DFT results

We ran LAK on HfZrO₄ (space group P2₁/m) (remark: doubtful: it includes the strain energy of another functional's geometry) and found that its ΔE_f is -3.85 eV/atom.
We ran PET-OMat-S (machine-learned potential) on Nb₂CS₂ (space group R3̄m) (remark: doubtful: it includes the strain energy of another functional's geometry) and found that its ΔE_f is -0.86 eV/atom.
When SiO2 (P41212) is measured, the formation enthalpy is -909.5 kJ/mol (α-cristobalite, 298 K). When low cristobalite (SiO₂) is calculated with GGA-PBEsol, the ΔE_f is -2.88 eV/atom.
We ran PET-OMat-S (machine-learned potential) on a sheet of In3Ga3S2Se4 (space group Cm) (1 layer) (remark: doubtful: it includes the strain energy of another functional's geometry) and found that its ΔE_f is -0.54 eV/atom.